When ordered LiCl0.8Br0.2 (No. 139) (at 8 GPa) is calculated with PBEsol, the (V − V0)/V0 is -15.39 %.
When Ba4HfSn3O12 (Im-3m) is calculated with SevenNet-0 (machine-learned potential), the VRH shear modulus G is 85.28 GPa, the polycrystalline Young's modulus (Hill) is 213.3 GPa, the single-crystal elastic constant C11 is 256.7 GPa, the single-crystal elastic constant C12 is 85.42 GPa, the single-crystal elastic constant C44 is 85.04 GPa and the VRH Poisson's ratio is 0.251.